Relaxed structures from a DFT study of a Ga vacancy near the interface of Al2O3 on In0.5Ga0.5As(110)

They can include metastable forms and reference structures, such as a clean host or a free molecule. Learned potentials proposed many of the starting structures, and made any amorphous part.

A periodic cell (Al60As54Ga29H4In24O90, charge +3), relaxed in r2SCAN:
261
Lattice="11.849 0 0 0 12.4576 0 0.4713 -0.3127 30.4117" pbc="T T T"
As 1.595 3.979 0.17
As 7.355 8.21 0.152
As 1.667 8.065 0.282
As 7.841 4.091 0.402
As 1.573 12.242 0.373
Ga 3.094 5.957 0.48
Ga 9.105 1.85 0.586
Ga 8.905 6.412 0.627
Ga 8.915 10.02 0.671
Ga 2.682 1.909 0.834
Ga 2.729 10.152 0.85
As 7.728 12.245 0.788
H 8.505 12.268 2.089
In 0.182 4.01 2.373
In 6.104 4.023 2.425
In 6.047 8.086 2.42
In 0.222 8.108 2.454
In 0.123 12.224 2.541
As 10.447 1.918 2.643
As 4.411 1.997 2.591
As 4.413 6.044 2.586
As 10.396 6.094 2.566
As 4.394 10.133 2.65
As 10.383 10.134 2.646
In 5.821 12.284 2.659
Ga 8.949 1.858 4.644
As 1.642 3.971 4.594
As 7.592 3.956 4.606
Ga 3.076 5.992 4.645
Ga 8.976 6.023 4.614
As 1.693 8.079 4.647
As 7.567 8.089 4.59
Ga 8.931 10.15 4.646
Ga 3.032 1.904 4.678
Ga 3.026 10.157 4.71
As 1.685 12.26 4.665
As 7.544 12.252 4.67
As 10.277 1.859 6.747
In 5.999 3.925 6.7
In 11.892 3.925 6.673
As 4.384 5.999 6.739
As 10.283 6.008 6.72
In 5.983 8.066 6.68
In 11.886 8.076 6.671
As 10.289 10.174 6.713
In 11.9 12.245 6.708
As 4.372 1.875 6.77
As 4.395 10.162 6.767
In 5.978 12.249 6.768
Ga 2.973 1.84 8.833
Ga 8.917 1.829 8.84
As 1.59 3.907 8.796
As 7.54 3.901 8.833
Ga 2.976 5.966 8.77
Ga 8.92 5.962 8.797
As 1.612 8.055 8.773
As 7.561 8.052 8.784
Ga 2.983 10.124 8.797
Ga 8.916 10.13 8.761
As 1.621 12.218 8.806
As 7.557 12.214 8.851
As 4.332 5.95 10.829
In 5.936 8.01 10.842
In 11.847 8.012 10.834
As 10.274 10.121 10.821
As 4.307 1.809 10.934
In 5.926 3.864 10.917
In 11.882 3.859 10.917
As 10.252 5.935 10.899
As 4.351 10.099 10.853
In 5.906 12.208 10.898
In 11.87 12.207 10.876
As 10.247 1.812 10.958
Ga 8.784 10.149 12.763
Ga 2.992 5.901 12.892
Ga 8.831 5.941 12.944
As 1.56 7.979 12.932
As 7.485 8.032 12.95
Ga 2.96 10.019 12.883
As 1.646 12.114 12.942
Ga 8.834 1.829 13.025
As 1.677 3.804 12.979
As 7.458 12.222 12.999
Ga 3.071 1.72 13.108
As 7.457 3.881 13.063
In 11.662 8.056 14.91
As 9.999 10.102 14.868
In 11.763 12.079 14.884
As 10.412 1.814 15.039
As 4.314 5.837 14.972
As 10.242 5.89 14.971
In 5.877 7.901 15.033
As 4.212 9.934 14.995
In 12.01 3.943 15.098
In 5.932 3.723 15.234
As 4.477 1.544 15.257
In 6.16 11.684 15.274
Ga 2.586 6.324 16.655
As 8.342 10.343 16.674
Ga 2.574 9.856 16.824
As 1.526 12.177 16.992
Ga 2.808 1.996 17.056
As 7.954 3.681 17.144
Ga 9.025 5.974 17.117
As 7.446 8.014 17.167
As 0.967 8.066 17.159
As 1.531 4.185 17.315
Ga 9.959 2.032 17.423
O 3.592 6.763 18.227
H 3.444 9.568 18.181
O 10.614 10.128 18.303
O 11.019 3.059 18.54
H 7.315 3.637 18.515
Al 11.407 11.61 18.582
O 10.521 0.69 18.805
O 3.417 1.576 18.887
O 9.994 5.704 18.891
O 5.076 4.238 19.083
Al 11.414 4.676 19.268
Al 2.196 0.247 19.381
Al 3.92 5.496 19.386
Al 3.903 8.118 19.368
O 5.301 9.237 19.499
O 5.918 12.042 19.512
Al 7.126 8.752 19.676
Al 9.905 9.424 19.709
O 8.849 7.982 19.794
O 8.025 10.25 19.77
O 0.825 11.406 19.816
Al 4.117 2.85 19.943
Al 11.227 1.964 20
O 2.88 4.277 20.183
Al 4.942 10.838 20.207
O 3.23 11.371 20.206
O 1.155 1.524 20.26
Al 9.022 6.339 20.255
O 2.31 8.491 20.276
O 6.028 2.481 20.426
Al 6.333 4.208 20.367
O 0.722 5.795 20.381
O 4.606 6.785 20.402
O 7.392 5.633 20.466
Al 1.898 10.226 20.533
Al 6.339 0.789 20.614
O 11.348 8.649 20.727
O 10.933 3.73 20.803
Al 0.843 7.518 20.878
O 10.152 10.823 20.935
O 8.058 0.583 21.078
Al 8.474 11.29 21.062
O 6.807 8.161 21.41
Al 1.771 4.765 21.467
Al 5.968 6.561 21.542
O 10.65 1.253 21.614
O 3.635 2.282 21.612
Al 1.952 1.94 21.77
O 5.489 4.722 21.837
O 9.844 6.119 21.859
O 5.332 0.523 22.005
Al 11.265 10.049 22.046
O 5.109 10.364 21.976
Al 8.994 1.521 22.217
O 1.256 10.077 22.17
Al 10.174 4.372 22.255
O 1.237 3.361 22.473
O 8.743 3.26 22.601
Al 6.55 9.462 22.589
O 7.855 10.679 22.591
O 2.714 5.591 22.685
O 0.635 7.165 22.694
O 1.502 0.624 22.885
Al 4.913 2.069 22.938
Al 11.554 0.52 22.954
Al 10.694 7.295 23.006
O 5.243 6.761 23.131
Al 4.783 11.72 23.13
Al 4.423 5.168 23.305
O 10.509 9.007 23.271
O 11.14 11.381 23.379
O 9.009 0.61 23.747
O 11.177 4.521 23.683
Al 1.994 9.766 23.732
O 2.929 8.296 23.848
O 6.482 2.026 23.892
Al 2.026 6.728 23.908
O 4.346 3.533 23.981
O 4.133 0.841 24.094
Al 7.6 3.364 24.121
O 3.251 10.996 24.093
O 11.331 1.723 24.234
Al 0.573 3.17 24.217
O 6.155 8.873 24.189
Al 7.931 11.638 24.228
O 6.179 11.73 24.178
Al 2.396 0.686 24.439
Al 4.578 7.783 24.386
O 10.164 6.805 24.611
O 6.92 4.818 24.663
Al 10.753 10.183 24.666
O 2.123 2.368 24.903
O 3.675 6.133 24.895
O 0.746 9.804 24.957
O 8.92 10.415 25.043
Al 9.786 1.509 25.107
Al 11.273 5.447 25.239
Al 5.861 0.666 25.287
O 8.885 3.014 25.321
O 0.961 6.49 25.385
Al 3.745 2.931 25.523
O 12.129 3.939 25.808
O 7.584 0.346 25.902
Al 6.588 8.607 25.897
Al 3.349 11.098 25.92
O 2.136 -0.069 26.006
O 7.554 7.101 26.046
Al 9.304 7.111 26.139
O 4.857 8.273 26.128
O 4.958 1.872 26.344
Al 6.878 5.407 26.286
O 4.919 11.584 26.351
O 10.821 10.373 26.475
Al 3.838 5.72 26.628
O 3.032 4.103 26.7
O 10.245 5.733 26.747
O 10.167 1.47 26.8
O 2.568 9.805 26.827
Al 0.711 10.007 26.802
Al 9.003 10.158 26.836
O 7.144 9.895 26.964
Al 9.011 3.122 27.114
O 5.417 5.535 27.111
Al 1.23 6.878 27.141
Al 1.364 3.751 27.189
O 9.471 8.421 27.304
O 2.942 7.05 27.444
O 7.775 4.389 27.466
Al 3.779 8.65 27.507
Al 7.878 0.368 27.65
O 12.211 8.333 27.626
Al 1.805 0.43 27.742
Al 5.754 10.812 27.726
O 0.976 2.065 27.764
O 0.787 5.322 27.944
O 0.57 11.566 27.956
O 9.079 11.553 27.989
Al 4.942 1.293 28.105
Al 11.121 1.919 28.199
O 8.042 2.03 28.15
O 6.268 -0.044 28.336
O 10.42 3.559 28.28
Al 10.895 5.26 28.325
O 3.369 0.664 28.385
O 4.744 9.65 28.523
Al 10.698 8.293 28.616
Al 10.758 11.53 28.72
Al 6.978 3.366 28.793
O 5.449 2.662 29.012
O 10.543 6.636 29.361
O 10.723 0.77 29.466
O 10.598 9.863 29.478
H 4.613 5.715 29.736

A periodic cell (Al60As54Ga29H4In24O90, charge +3), relaxed in r2SCAN:
261
Lattice="11.849 0 0 0 12.4576 0 0.4713 -0.3127 30.4117" pbc="T T T"
As 1.596 4.004 0.162
As 7.351 8.228 0.152
As 1.652 8.096 0.26
As 7.833 4.105 0.401
As 1.569 12.275 0.359
Ga 3.085 5.997 0.476
Ga 9.096 1.868 0.598
Ga 8.898 6.428 0.628
Ga 8.913 10.032 0.677
Ga 2.681 1.938 0.846
Ga 2.718 10.18 0.848
As 7.722 12.26 0.784
H 8.503 12.28 2.083
In 0.182 4.03 2.367
In 6.1 4.044 2.43
In 0.227 8.127 2.446
In 6.042 8.107 2.422
In 0.128 12.245 2.537
As 10.449 1.936 2.645
As 4.411 2.015 2.596
As 4.411 6.062 2.579
As 10.398 6.114 2.56
As 4.389 10.153 2.643
As 10.388 10.153 2.644
In 5.82 12.301 2.661
Ga 8.954 1.876 4.646
As 1.644 3.988 4.587
As 7.599 3.974 4.602
Ga 3.08 6.009 4.641
Ga 8.98 6.041 4.61
As 1.697 8.097 4.639
As 7.572 8.108 4.585
Ga 8.938 10.167 4.645
Ga 3.033 1.919 4.681
Ga 3.03 10.174 4.709
As 1.686 12.276 4.666
As 7.549 12.269 4.666
As 10.286 1.873 6.747
In 6.008 3.94 6.695
In 11.9 3.94 6.67
As 4.393 6.015 6.732
As 10.291 6.024 6.713
In 5.991 8.082 6.675
In 11.896 8.092 6.667
As 10.298 10.189 6.711
In 11.91 12.259 6.719
As 4.38 1.889 6.767
As 4.403 10.179 6.763
In 5.988 12.264 6.766
Ga 2.986 1.849 8.831
Ga 8.929 1.841 8.841
As 1.604 3.919 8.789
As 7.55 3.914 8.827
Ga 2.99 5.977 8.763
Ga 8.93 5.976 8.79
As 1.629 8.07 8.764
As 7.569 8.067 8.779
Ga 2.997 10.141 8.797
Ga 8.928 10.141 8.76
As 1.629 12.231 8.819
As 7.569 12.227 8.846
As 4.342 5.962 10.825
In 5.944 8.025 10.837
In 11.87 8.028 10.826
As 10.296 10.136 10.816
As 4.317 1.818 10.933
In 5.937 3.874 10.91
In 11.9 3.867 10.912
As 10.279 5.951 10.88
As 4.357 10.116 10.857
In 5.919 12.22 10.894
In 11.896 12.218 10.909
As 10.265 1.82 10.956
Ga 8.812 10.156 12.758
Ga 3 5.907 12.886
Ga 8.866 5.956 12.921
As 1.572 7.992 12.93
As 7.513 8.041 12.931
Ga 2.961 10.045 12.887
Ga 8.862 1.84 13.026
As 1.688 3.806 12.977
As 7.495 3.901 13.037
As 1.627 12.124 13.007
As 7.492 12.231 12.982
Ga 3.083 1.716 13.109
In 11.673 8.064 14.906
As 10.005 10.109 14.878
As 4.323 5.848 14.963
As 10.265 5.892 14.959
In 5.89 7.904 14.994
As 4.242 9.937 14.981
In 11.782 12.068 15.024
As 10.421 1.808 15.061
In 12.026 3.934 15.104
As 4.548 1.586 15.219
In 5.976 3.76 15.195
In 6.158 11.715 15.228
Ga 2.584 6.334 16.644
As 8.324 10.338 16.645
Ga 2.61 9.906 16.815
Ga 2.87 1.956 17.017
As 1.635 12.227 17.002
As 7.957 3.693 17.136
Ga 9.03 5.976 17.09
As 7.436 8.012 17.142
As 0.994 8.11 17.144
As 1.571 4.178 17.3
Ga 9.951 2.04 17.44
O 3.589 6.758 18.222
H 3.46 9.55 18.18
O 10.578 10.109 18.33
O 11.057 3.048 18.527
H 7.279 3.689 18.486
O 10.439 0.719 18.914
O 3.421 1.571 18.893
O 10.008 5.679 18.871
O 5.06 4.228 19.091
Al 11.079 11.545 19.105
Al 11.446 4.676 19.233
Al 2.155 0.253 19.349
Al 3.906 5.49 19.381
Al 3.892 8.114 19.353
O 5.301 9.224 19.505
O 6.01 11.976 19.559
O 8.797 7.878 19.748
Al 7.098 8.7 19.665
Al 9.844 9.29 19.655
O 8.087 10.155 19.803
O 0.819 11.407 19.849
Al 4.096 2.846 19.942
Al 11.224 2.008 20.024
O 2.863 4.277 20.186
Al 9.015 6.257 20.241
Al 4.943 10.825 20.212
O 3.236 11.373 20.187
O 1.142 1.53 20.267
O 2.291 8.49 20.266
O 6.021 2.465 20.425
Al 6.31 4.188 20.376
O 0.716 5.805 20.375
O 4.599 6.781 20.398
O 7.383 5.59 20.478
Al 1.919 10.23 20.526
Al 6.338 0.781 20.629
O 11.285 8.644 20.716
O 10.929 3.747 20.79
O 10.219 10.95 20.802
Al 0.82 7.528 20.869
Al 8.465 11.296 21.03
O 8.063 0.585 21.089
O 6.804 8.141 21.411
Al 1.757 4.768 21.467
Al 5.953 6.546 21.546
O 10.655 1.283 21.641
O 3.626 2.292 21.622
Al 1.946 1.94 21.772
O 5.465 4.713 21.842
O 9.835 6.11 21.855
O 5.306 0.517 21.997
Al 11.256 10.07 22.004
O 5.113 10.353 21.978
O 1.242 10.059 22.15
Al 8.992 1.528 22.229
Al 10.177 4.37 22.259
O 1.222 3.36 22.476
O 8.744 3.265 22.605
Al 6.562 9.455 22.581
O 7.885 10.671 22.564
O 2.694 5.59 22.69
O 0.616 7.183 22.683
O 1.498 0.625 22.893
Al 4.904 2.07 22.94
Al 11.552 0.534 22.972
Al 10.674 7.306 22.99
O 5.231 6.755 23.131
Al 4.776 11.711 23.127
O 10.468 9.027 23.21
Al 4.405 5.167 23.311
O 11.112 11.382 23.331
O 11.173 4.526 23.688
Al 1.986 9.764 23.717
O 9.015 0.612 23.754
O 2.923 8.297 23.834
O 6.482 2.026 23.874
Al 2.014 6.736 23.905
O 4.343 3.533 23.99
O 4.133 0.835 24.098
Al 7.593 3.369 24.122
O 3.247 10.989 24.079
Al 0.572 3.177 24.228
O 6.16 8.872 24.18
Al 7.934 11.643 24.22
O 6.187 11.73 24.155
O 11.334 1.723 24.261
Al 2.395 0.699 24.443
Al 4.572 7.785 24.38
O 10.166 6.833 24.607
Al 10.735 10.179 24.632
O 6.918 4.824 24.663
O 2.126 2.377 24.907
O 3.662 6.137 24.894
O 0.726 9.803 24.924
O 8.904 10.403 25.023
Al 9.779 1.514 25.12
Al 11.271 5.46 25.238
Al 5.853 0.655 25.284
O 8.876 3.017 25.323
O 0.953 6.505 25.381
Al 3.746 2.939 25.535
O 12.132 3.954 25.812
O 7.582 0.343 25.895
Al 6.584 8.614 25.89
Al 3.342 11.102 25.909
O 2.12 -0.073 25.996
O 7.552 7.109 26.042
Al 9.301 7.126 26.137
O 4.85 8.284 26.116
O 4.964 1.877 26.34
Al 6.875 5.415 26.286
O 4.92 11.587 26.326
O 10.81 10.382 26.434
Al 3.83 5.729 26.629
O 3.029 4.109 26.709
O 10.237 5.743 26.739
O 10.155 1.48 26.811
O 2.552 9.808 26.804
Al 0.692 10.017 26.778
Al 9.002 10.168 26.823
O 7.141 9.904 26.953
Al 9.002 3.131 27.119
O 5.411 5.548 27.104
Al 1.221 6.893 27.139
Al 1.359 3.761 27.202
O 9.466 8.435 27.302
O 2.934 7.061 27.438
O 7.767 4.397 27.468
Al 3.767 8.66 27.496
Al 7.877 0.374 27.646
O 12.197 8.348 27.611
Al 1.792 0.429 27.739
Al 5.749 10.82 27.711
O 0.969 2.07 27.762
O 0.778 5.338 27.942
O 0.549 11.569 27.941
O 9.082 11.56 27.98
Al 4.939 1.299 28.101
O 8.029 2.037 28.149
Al 11.116 1.93 28.206
O 6.263 -0.038 28.323
O 10.415 3.571 28.279
Al 10.885 5.274 28.321
O 3.367 0.657 28.352
O 4.732 9.666 28.504
Al 10.693 8.307 28.617
Al 10.751 11.545 28.737
Al 6.968 3.374 28.796
O 5.438 2.668 29.009
O 10.534 6.65 29.354
O 10.718 0.783 29.473
O 10.594 9.876 29.479
H 4.607 5.745 29.734

A periodic cell (Al60As54Ga29H4In24O90, charge +3), relaxed in r2SCAN:
261
Lattice="11.849 0 0 0 12.4576 0 0.4713 -0.3127 30.4117" pbc="T T T"
As 7.354 8.211 0.143
As 1.592 3.962 0.175
As 1.67 8.042 0.279
As 7.84 4.097 0.404
As 1.566 12.216 0.372
Ga 3.096 5.932 0.474
Ga 9.105 1.861 0.588
Ga 8.909 6.417 0.621
Ga 8.913 10.025 0.667
Ga 2.678 1.884 0.815
Ga 2.732 10.13 0.839
As 7.731 12.249 0.792
H 8.51 12.27 2.093
In 0.184 3.992 2.375
In 6.103 3.999 2.42
In 6.049 8.066 2.41
In 0.225 8.092 2.45
In 0.122 12.206 2.544
As 10.446 1.903 2.649
As 4.407 1.974 2.582
As 4.414 6.023 2.581
As 10.398 6.079 2.56
As 4.394 10.112 2.644
As 10.383 10.116 2.642
In 5.821 12.262 2.654
Ga 8.95 1.824 4.647
As 1.642 3.94 4.595
As 7.591 3.923 4.603
Ga 3.077 5.961 4.638
Ga 8.977 5.989 4.606
As 1.693 8.048 4.641
As 7.569 8.059 4.579
Ga 8.935 10.119 4.641
Ga 3.033 1.869 4.672
Ga 3.025 10.126 4.704
As 1.681 12.23 4.674
As 7.543 12.219 4.672
In 6 3.881 6.696
In 11.893 3.879 6.672
As 4.386 5.957 6.729
As 10.282 5.966 6.714
In 5.983 8.025 6.663
In 11.888 8.035 6.668
As 10.291 10.133 6.71
In 11.903 12.205 6.727
As 4.372 1.831 6.768
As 10.272 1.818 6.757
As 4.395 10.123 6.759
In 5.979 12.206 6.768
Ga 2.981 1.776 8.834
As 1.596 3.848 8.79
As 7.534 3.844 8.833
Ga 2.979 5.909 8.756
Ga 8.913 5.907 8.788
As 1.622 8.005 8.763
As 7.558 8.005 8.764
Ga 2.989 10.078 8.79
Ga 8.919 10.08 8.76
As 1.614 12.165 8.836
Ga 8.912 1.771 8.852
As 7.549 12.159 8.862
As 4.331 5.885 10.815
In 5.929 7.951 10.815
In 11.854 7.957 10.818
As 10.282 10.066 10.814
In 5.922 3.794 10.919
In 11.867 3.782 10.893
As 10.268 5.878 10.867
As 4.341 10.047 10.856
In 5.917 12.142 10.921
In 11.888 12.144 10.938
As 4.3 1.736 10.951
As 10.237 1.738 10.972
Ga 8.838 10.051 12.791
Ga 2.956 5.805 12.851
Ga 8.88 5.873 12.922
As 1.557 7.897 12.911
As 7.517 7.949 12.889
Ga 2.918 9.972 12.869
As 1.631 3.726 12.959
As 7.501 3.827 13.034
As 7.519 12.143 13.02
Ga 3.009 1.638 13.099
Ga 8.884 1.774 13.085
As 1.559 12.032 13.074
As 4.246 5.75 14.927
In 5.84 7.757 14.879
In 11.706 7.934 14.92
As 4.222 9.813 14.944
As 10.008 9.944 14.904
As 10.246 5.793 14.98
As 10.441 1.715 15.109
In 12.03 3.85 15.129
In 5.896 11.777 15.053
As 4.48 1.63 15.211
In 5.993 3.737 15.189
In 11.755 11.938 15.191
As 8.109 9.927 16.482
Ga 2.584 6.309 16.675
Ga 2.638 9.867 16.824
As 1.731 12.197 17.014
Ga 2.866 1.95 17.08
Ga 8.974 5.832 17.095
As 7.213 7.667 17.114
As 7.939 3.561 17.16
As 1.001 8.094 17.168
As 1.574 4.157 17.316
Ga 9.963 2.015 17.489
H 3.551 9.488 18.11
O 3.627 6.741 18.217
O 10.627 10.371 18.233
O 11.04 3.114 18.528
H 7.251 3.576 18.503
Al 9.225 9.541 18.642
O 9.998 5.748 18.85
O 3.421 1.576 18.93
O 10.425 0.797 18.968
O 5.121 4.218 19.105
Al 11.427 4.737 19.248
Al 11.001 11.61 19.319
Al 2.134 0.222 19.404
Al 3.981 5.492 19.38
Al 3.939 8.103 19.358
O 5.295 9.257 19.529
O 5.849 12.05 19.546
O 8.767 8.045 19.556
Al 7.017 8.743 19.737
O 7.928 10.3 19.698
O 0.781 11.511 19.907
Al 11.229 2.087 20.047
Al 4.126 2.854 19.965
O 2.915 4.31 20.188
Al 9.023 6.439 20.18
Al 4.851 10.851 20.229
O 3.137 11.276 20.155
O 1.143 1.601 20.271
O 2.446 8.449 20.32
Al 6.369 4.21 20.402
O 0.745 5.829 20.366
O 4.717 6.778 20.36
O 6.039 2.487 20.493
O 7.434 5.649 20.472
Al 1.724 10.122 20.508
Al 6.31 0.781 20.646
O 11.798 8.94 20.65
O 10.91 3.819 20.789
Al 0.948 7.543 20.886
O 10.208 11.12 20.888
Al 8.479 11.281 21.038
O 8.034 0.576 21.092
O 6.861 8.168 21.445
Al 1.792 4.8 21.46
O 3.628 2.328 21.641
Al 6.01 6.557 21.566
O 10.654 1.368 21.66
Al 1.944 1.985 21.779
O 9.849 6.228 21.802
O 5.539 4.745 21.874
Al 11.301 10.131 21.946
O 5.284 0.529 22.026
O 5.109 10.372 21.993
Al 8.973 1.553 22.208
Al 10.131 4.451 22.231
O 1.313 10.242 22.231
O 1.225 3.416 22.477
O 8.712 3.309 22.583
Al 6.547 9.484 22.61
O 7.874 10.672 22.562
O 2.736 5.628 22.679
O 0.642 7.174 22.691
O 1.494 0.689 22.912
Al 11.546 0.567 22.97
Al 4.903 2.088 22.952
Al 10.71 7.347 22.993
O 5.244 6.8 23.127
O 10.507 9.065 23.14
Al 4.768 11.723 23.155
Al 4.439 5.199 23.322
O 11.115 11.428 23.366
O 8.993 0.644 23.742
O 11.128 4.576 23.67
Al 2.015 9.809 23.738
O 6.476 2.048 23.896
Al 2.034 6.759 23.906
O 2.932 8.322 23.857
O 4.351 3.563 23.994
O 4.129 0.874 24.13
Al 7.584 3.398 24.116
O 3.291 11.004 24.131
Al 0.548 3.212 24.207
O 6.161 8.897 24.204
Al 7.941 11.655 24.208
O 6.192 11.75 24.174
O 11.321 1.76 24.262
Al 4.579 7.815 24.391
Al 2.387 0.746 24.457
O 10.177 6.896 24.607
Al 10.757 10.197 24.609
O 6.907 4.852 24.67
O 2.115 2.423 24.925
O 3.688 6.159 24.9
O 0.741 9.806 24.942
O 8.91 10.409 25.012
Al 9.765 1.535 25.11
Al 11.266 5.501 25.222
Al 5.868 0.692 25.289
O 8.865 3.042 25.318
O 0.965 6.523 25.38
Al 3.752 2.963 25.534
O 12.113 3.99 25.789
O 7.593 0.368 25.905
Al 6.588 8.637 25.91
Al 3.356 11.14 25.937
O 2.132 -0.035 26.011
O 7.555 7.131 26.052
Al 9.303 7.161 26.135
O 4.856 8.307 26.135
Al 6.877 5.438 26.296
O 4.97 1.906 26.358
O 10.816 10.404 26.43
O 4.929 11.627 26.367
Al 3.841 5.754 26.636
O 3.036 4.138 26.709
O 10.237 5.774 26.729
O 10.148 1.507 26.804
O 2.561 9.846 26.834
Al 0.698 10.036 26.778
Al 9.014 10.194 26.813
O 7.15 9.929 26.968
Al 8.999 3.147 27.111
O 5.419 5.575 27.128
Al 1.228 6.909 27.135
Al 1.358 3.781 27.158
O 9.47 8.461 27.308
O 2.938 7.085 27.446
O 7.767 4.414 27.473
Al 3.771 8.687 27.507
O 12.206 8.364 27.62
Al 7.882 0.392 27.653
Al 1.793 0.463 27.74
Al 5.761 10.84 27.735
O 0.965 2.101 27.753
O 0.784 5.348 27.933
O 0.553 11.6 27.948
O 9.089 11.579 27.985
Al 4.94 1.315 28.111
Al 11.112 1.954 28.196
O 8.034 2.055 28.154
O 10.41 3.594 28.274
Al 10.89 5.291 28.304
O 6.274 -0.019 28.352
O 3.357 0.697 28.395
O 4.741 9.682 28.528
Al 10.698 8.321 28.614
Al 10.756 11.561 28.733
Al 6.969 3.386 28.796
O 5.442 2.68 29.028
O 10.541 6.66 29.352
O 10.721 0.805 29.47
O 10.601 9.888 29.484
H 4.613 5.694 29.732
